r2SCAN+rVV10 + harmonic transition-state theory on rescaled r2SCAN geometries and vibrations run on niobium disilicide in P6222, no. 180, migration of the B interstitial, easiest diffusion direction, lying in (001) (remark: not checked against measurements) finished: log₁₀ D (D in m²/s) at 100 °C = -36.0, log₁₀ D (D in m²/s) at 400 °C = -22.5, log₁₀ D (D in m²/s) at 800 °C = -16.2, diffusion E_a (local Arrhenius slope, 400 °C) = 2.25 eV, base-10 logarithm of the Arrhenius prefactor for diffusion in m²/s at 400 °C = -5.7
RPBE + harmonic transition-state theory on rescaled r2SCAN geometries and vibrations run on trinickel silicide in Pm-3m, no. 221, migration of the S interstitial (remark: not checked against measurements; the small cell strains the interstitial, raising its energy; the small cell strains the saddle, raising its energy; one hop wasn't confirmed by a DFT saddle, so a barrier may be higher; most of the impurity would be trapped at vacancies, so a measured diffusivity would be lower) finished: log₁₀ D (D in m²/s) at 100 °C = -12.3, log₁₀ D (D in m²/s) at 400 °C = -9.9, log₁₀ D (D in m²/s) at 800 °C = -8.8, diffusion E_a (local Arrhenius slope, 400 °C) = 0.38 eV, base-10 logarithm of the Arrhenius prefactor for diffusion in m²/s at 400 °C = -7.0
r2SCAN + harmonic transition-state theory run on single F atom inserted into amorphous TaN, ensemble average over cells, tunneling effects ignored (remark: not checked against measurements; a most stable site has a host atom moved to another place, and a lower one may have been missed; an unconverged hop may be higher; leaves out a cell with no converged saddle; for H in metallic glasses such barriers are mostly above the measured ones; a learned potential made the glass; may be off by several orders of magnitude) finished: log10 diffusivity (m²/s, 25 °C) = -59.1, log10 diffusivity (m²/s, 100 °C) = -48.6, log10 diffusivity (m²/s, 400 °C) = -30.0
RPBE + harmonic transition-state theory on rescaled r2SCAN geometries and vibrations run on niobium nitride in P-6m2, no. 187, migration of the O interstitial, parallel to [001], where diffusion is fastest (remark: not checked against measurements; a lower path may have been missed; most of the impurity would be trapped at vacancies, so a measured diffusivity would be lower) finished: log₁₀ D (D in m²/s) at 100 °C = -46.6, log₁₀ D (D in m²/s) at 400 °C = -28.5, log₁₀ D (D in m²/s) at 800 °C = -20.1, diffusion E_a (local Arrhenius slope, 400 °C) = 3.01 eV, base-10 logarithm of the Arrhenius prefactor for diffusion in m²/s at 400 °C = -5.9
r2SCAN+rVV10 + harmonic transition-state theory on rescaled r2SCAN geometries and vibrations run on tungsten disilicide in I4/mmm, no. 139, migration of the F interstitial, easiest diffusion direction, lying in (001) (remark: not checked against measurements; most of the impurity would be trapped at vacancies, so a measured diffusivity would be lower) finished: log₁₀ D (D in m²/s) at 100 °C = -11.9, log₁₀ D (D in m²/s) at 400 °C = -9.7, log₁₀ D (D in m²/s) at 800 °C = -8.6, diffusion E_a (local Arrhenius slope, 400 °C) = 0.38 eV, base-10 logarithm of the Arrhenius prefactor for diffusion in m²/s at 400 °C = -6.8
r2SCAN+rVV10 + harmonic transition-state theory on rescaled r2SCAN geometries and vibrations run on WN in Pm-3m, Br migration by the interstitial mechanism, at rest Br takes a site of N and pushes that atom out (remark: not checked against measurements; the lowest interstitial has a host atom off its site, which may take a high barrier to reach; in the undisturbed crystal it would dissolve less, bind to vacancies much more strongly and perhaps move faster; the small cell strains the interstitial, raising its energy; one saddle of the network is mostly a move of host atoms, with an assumed prefactor; a lower path may have been missed; most of the impurity would be trapped at vacancies, so a measured diffusivity would be lower) finished: log₁₀ D (D in m²/s) at 100 °C = -76.2, log₁₀ D (D in m²/s) at 400 °C = -45.9, log₁₀ D (D in m²/s) at 800 °C = -31.9, diffusion E_a (local Arrhenius slope, 400 °C) = 5.03 eV, base-10 logarithm of the Arrhenius prefactor for diffusion in m²/s at 400 °C = -8.3
RPBE + harmonic transition-state theory on rescaled r2SCAN geometries and vibrations run on an extra Cl atom in amorphous Ta4N, mean over cells, no tunneling (remark: not checked against measurements; a most stable site has a host atom moved to another place, and a lower one may have been missed; for H in metallic glasses such barriers are mostly above the measured ones; a learned potential made the glass; may be off by several orders of magnitude) finished: log10 diffusivity (m²/s, 25 °C) = -52.9, log10 diffusivity (m²/s, 100 °C) = -43.7, log10 diffusivity (m²/s, 400 °C) = -27.3
RPBE + harmonic transition-state theory on rescaled r2SCAN geometries and vibrations run on TiTaN2 in I41/amd, no. 141, migration of the H interstitial, [001] direction, where diffusion is slowest, tunnelling not included (remark: not checked against measurements; the real crystal is probably full of vacancies, unlike this ideal one; most of the impurity would be trapped at vacancies, so a measured diffusivity would be lower) finished: log₁₀ D (D in m²/s) at 100 °C = -16.5, log₁₀ D (D in m²/s) at 400 °C = -11.8, log₁₀ D (D in m²/s) at 800 °C = -9.5, diffusion E_a (local Arrhenius slope, 400 °C) = 0.79 eV, base-10 logarithm of the Arrhenius prefactor for diffusion in m²/s at 400 °C = -5.8
PBEsol + harmonic transition-state theory on rescaled RPBE geometries and vibrations run on cobalt in P63/mmc, no. 194, migration of the S interstitial, FM, slowest diffusion direction, parallel to the [001] axis (remark: not checked against measurements; most of the impurity would be trapped at vacancies, so a measured diffusivity would be lower) finished: log₁₀ D (D in m²/s) at 100 °C = -18.9, log₁₀ D (D in m²/s) at 400 °C = -13.8, log₁₀ D (D in m²/s) at 800 °C = -11.4, diffusion E_a (local Arrhenius slope, 400 °C) = 0.85 eV, base-10 logarithm of the Arrhenius prefactor for diffusion in m²/s at 400 °C = -7.3
r2SCAN + harmonic transition-state theory run on niobium trialuminide in I4/mmm, no. 139, migration of the S interstitial, fast-diffusion direction, almost isotropic (remark: not checked against measurements; most of the impurity would be trapped at vacancies, so a measured diffusivity would be lower; reaching this path from the most stable site may cost more) finished: log₁₀ D (D in m²/s) at 100 °C = -20.3, log₁₀ D (D in m²/s) at 400 °C = -14.0, log₁₀ D (D in m²/s) at 800 °C = -10.9, diffusion E_a (local Arrhenius slope, 400 °C) = 1.09 eV, base-10 logarithm of the Arrhenius prefactor for diffusion in m²/s at 400 °C = -5.8
r2SCAN + harmonic transition-state theory run on diniobium nitride in P-31m, no. 162, migration of the C interstitial, C on the N site with that atom kicked out in the ground state, along the fastest diffusion direction, in the (001) plane (remark: not checked against measurements; the lowest interstitial has a host atom off its site, which may take a high barrier to reach; in the undisturbed crystal it would dissolve less, bind to vacancies more strongly and perhaps move faster; reaching this path from the most stable site may cost more) finished: log₁₀ D (D in m²/s) at 100 °C = -48.4, log₁₀ D (D in m²/s) at 400 °C = -29.8, log₁₀ D (D in m²/s) at 800 °C = -21.3, diffusion E_a (local Arrhenius slope, 400 °C) = 3.07 eV, base-10 logarithm of the Arrhenius prefactor for diffusion in m²/s at 400 °C = -6.8
r2SCAN + harmonic transition-state theory run on single He atom inserted into amorphous MoN, ensemble average over cells, tunneling effects ignored (remark: not checked against measurements; an unconverged hop may be higher; the chain of hops may not join up in DFT; a lower path may have been missed; for H in metallic glasses such barriers are mostly above the measured ones; a learned potential made the glass; may be off by several orders of magnitude) finished: log10 diffusivity (m²/s, 25 °C) = -57.4, log10 diffusivity (m²/s, 100 °C) = -47.2, log10 diffusivity (m²/s, 400 °C) = -29.1
r2SCAN+rVV10 + harmonic transition-state theory on rescaled r2SCAN geometries and vibrations run on TaC in Fm-3m, P migration by the interstitial mechanism, at rest P takes a site of C and pushes that atom out (remark: not checked against measurements; the small cell strains the interstitial, raising its energy; the small cell strains the saddle, raising its energy; most of the impurity would be trapped at vacancies, so a measured diffusivity would be lower; reaching this path from the most stable site may cost more) finished: log₁₀ D (D in m²/s) at 100 °C = -45.1, log₁₀ D (D in m²/s) at 400 °C = -28.3, log₁₀ D (D in m²/s) at 800 °C = -20.6, diffusion E_a (local Arrhenius slope, 400 °C) = 2.76 eV, base-10 logarithm of the Arrhenius prefactor for diffusion in m²/s at 400 °C = -7.6
PBEsol + harmonic transition-state theory on rescaled r2SCAN geometries and vibrations run on single O atom inserted into amorphous Ta36Si14N50, ensemble average over cells, tunneling effects ignored (remark: not checked against measurements; a most stable site has a host atom moved to another place, and a lower one may have been missed; one hop may have a higher saddle; the chain of hops may not join up in DFT; leaves out a cell with no converged saddle; for H in metallic glasses such barriers are mostly above the measured ones; a learned potential made the glass; may be off by several orders of magnitude) finished: log10 diffusivity (m²/s, 25 °C) = -49.7, log10 diffusivity (m²/s, 100 °C) = -41.1
r2SCAN+rVV10 + harmonic transition-state theory on rescaled r2SCAN geometries and vibrations run on osmium in P63/mmc, no. 194, migration of the F interstitial, parallel to [001], where diffusion is fastest (remark: not checked against measurements; most of the impurity would be trapped at vacancies, so a measured diffusivity would be lower; reaching this path from the most stable site may cost more) finished: log₁₀ D (D in m²/s) at 100 °C = -21.2, log₁₀ D (D in m²/s) at 400 °C = -14.5, log₁₀ D (D in m²/s) at 800 °C = -11.3, diffusion E_a (local Arrhenius slope, 400 °C) = 1.12 eV, base-10 logarithm of the Arrhenius prefactor for diffusion in m²/s at 400 °C = -6.0
RPBE + harmonic transition-state theory on rescaled r2SCAN geometries and vibrations run on ditantalum nitride in P-31m, no. 162, migration of the B interstitial, B on the N site with that atom kicked out in the ground state, along the fastest diffusion direction, in the (001) plane (remark: not checked against measurements; the lowest interstitial has a host atom off its site, which may take a high barrier to reach; in the undisturbed crystal it would dissolve less, bind to vacancies more strongly and perhaps move faster; reaching this path from the most stable site may cost more) finished: log₁₀ D (D in m²/s) at 100 °C = -45.1, log₁₀ D (D in m²/s) at 400 °C = -28.0, log₁₀ D (D in m²/s) at 800 °C = -20.1, diffusion E_a (local Arrhenius slope, 400 °C) = 2.84 eV, base-10 logarithm of the Arrhenius prefactor for diffusion in m²/s at 400 °C = -6.8
r2SCAN+rVV10 + harmonic transition-state theory on rescaled r2SCAN geometries and vibrations run on nickel disilicide in Fm-3m, no. 225, migration of the F interstitial (remark: not checked against measurements; most of the impurity would be trapped at vacancies, so a measured diffusivity would be lower) finished: log₁₀ D (D in m²/s) at 100 °C = -19.8, log₁₀ D (D in m²/s) at 400 °C = -13.8, log₁₀ D (D in m²/s) at 800 °C = -10.9, diffusion E_a (local Arrhenius slope, 400 °C) = 1.01 eV, base-10 logarithm of the Arrhenius prefactor for diffusion in m²/s at 400 °C = -6.2
PBEsol + harmonic transition-state theory on rescaled r2SCAN geometries and vibrations run on dititanium nitride in P42/mnm, no. 136, migration of the He interstitial, parallel to [001], where diffusion is fastest (remark: not checked against measurements; in at least one functional the barrier is too small to resolve; rough, as the barrier is comparable to kT) finished: log₁₀ D (D in m²/s) at 100 °C = -7.5, log₁₀ D (D in m²/s) at 400 °C = -7.3, log₁₀ D (D in m²/s) at 800 °C = -7.3, diffusion E_a (local Arrhenius slope, 400 °C) = 0.03 eV, base-10 logarithm of the Arrhenius prefactor for diffusion in m²/s at 400 °C = -7.2
r2SCAN+rVV10 + harmonic transition-state theory on rescaled r2SCAN geometries and vibrations run on palladium silicide in P-62m, no. 189, migration of the B interstitial, fast-diffusion direction, almost isotropic (remark: not checked against measurements) finished: log₁₀ D (D in m²/s) at 100 °C = -24.1, log₁₀ D (D in m²/s) at 400 °C = -16.2, log₁₀ D (D in m²/s) at 800 °C = -12.6, diffusion E_a (local Arrhenius slope, 400 °C) = 1.30 eV, base-10 logarithm of the Arrhenius prefactor for diffusion in m²/s at 400 °C = -6.4
PBEsol + harmonic transition-state theory on rescaled r2SCAN geometries and vibrations run on NiSi in Pnma, Br migration by the interstitial mechanism, at rest Br takes a site of Si and pushes that atom out, in the slowest direction, along [001] (remark: not checked against measurements; the small cell strains the interstitial, raising its energy; the small cell strains the saddle, raising its energy; one saddle of the network is mostly a move of host atoms, with an assumed prefactor; most of the impurity would be trapped at vacancies, so a measured diffusivity would be lower; reaching this path from the most stable site may cost more) finished: log₁₀ D (D in m²/s) at 100 °C = -36.9, log₁₀ D (D in m²/s) at 400 °C = -23.5, log₁₀ D (D in m²/s) at 800 °C = -17.3, diffusion E_a (local Arrhenius slope, 400 °C) = 2.23 eV, base-10 logarithm of the Arrhenius prefactor for diffusion in m²/s at 400 °C = -6.7
RPBE + harmonic transition-state theory on rescaled r2SCAN geometries and vibrations run on TaSi2 in P6222, B migration by the interstitial mechanism, in the slowest direction, along [001] (remark: not checked against measurements; most of the impurity would be trapped at vacancies, so a measured diffusivity would be lower) finished: log₁₀ D (D in m²/s) at 100 °C = -31.9, log₁₀ D (D in m²/s) at 400 °C = -20.3, log₁₀ D (D in m²/s) at 800 °C = -14.9, diffusion E_a (local Arrhenius slope, 400 °C) = 1.93 eV, base-10 logarithm of the Arrhenius prefactor for diffusion in m²/s at 400 °C = -5.8
r2SCAN + harmonic transition-state theory run on divanadium nitride in P-31m, no. 162, migration of the F interstitial, slowest direction, parallel to [001] (remark: not checked against measurements; reaching this path from the most stable site may cost more) finished: log₁₀ D (D in m²/s) at 100 °C = -34.5, log₁₀ D (D in m²/s) at 400 °C = -21.9, log₁₀ D (D in m²/s) at 800 °C = -16.1, diffusion E_a (local Arrhenius slope, 400 °C) = 2.08 eV, base-10 logarithm of the Arrhenius prefactor for diffusion in m²/s at 400 °C = -6.3
r2SCAN + harmonic transition-state theory run on titanium in P63/mmc, no. 194, migration of the S interstitial, slowest direction, parallel to [001] (remark: not checked against measurements) finished: log₁₀ D (D in m²/s) at 100 °C = -26.4, log₁₀ D (D in m²/s) at 400 °C = -17.2, log₁₀ D (D in m²/s) at 800 °C = -12.9, diffusion E_a (local Arrhenius slope, 400 °C) = 1.54 eV, base-10 logarithm of the Arrhenius prefactor for diffusion in m²/s at 400 °C = -5.7
r2SCAN + harmonic transition-state theory run on zirconium nitride in Fm-3m, no. 225, migration of the Br interstitial, in its equilibrium configuration Br kicks out a host N atom and occupies its site (remark: not checked against measurements; the small cell strains the interstitial, raising its energy; the small cell strains the saddle, raising its energy; most of the impurity would be trapped at vacancies, so a measured diffusivity would be lower) finished: log₁₀ D (D in m²/s) at 100 °C = -45.2, log₁₀ D (D in m²/s) at 400 °C = -28.2, log₁₀ D (D in m²/s) at 800 °C = -20.4, diffusion E_a (local Arrhenius slope, 400 °C) = 2.81 eV, base-10 logarithm of the Arrhenius prefactor for diffusion in m²/s at 400 °C = -7.2